Calculated properties

- clean (110) surface of molybdenum, surface Mo atom (bonded to H and 10 Mo; level with the adsorbate-free surface's top heavy atom; one of 2 alike) beside reacted B2H6 (split into B2H5 (on Mo) and H (on Mo)), adsorbed at a surface density of 0.89 × 10¹⁴ per cm²: r²SCAN ΔSCF on r²SCAN+rVV10 geometries (remark: its lab check passed, but had no case like this; other products may be lower) Mo 3d5/2 BE (vs. EF, one-point calibration to experiment) 227.73 eV, Mo 3d5/2 chemical shift referenced to the substrate's own Mo 3d5/2 line -0.16 eV, initial-state Mo 3d5/2 chemical shift referenced to the substrate signal -0.08 eV, final-state contribution to the Mo 3d5/2 core-level shift relative to the substrate peak -0.08 eV